DFT results

rhombohedral InWO2 (space group R-3m); DFT-r2SCAN; volume 13.1 A^3/atom
monoclinic rubidium hydrosulfide (space group P2_1/m); DFT-HSE06; calculated direct band gap 4.32 eV; calculated energy gap including spin-orbit interaction 4.30 eV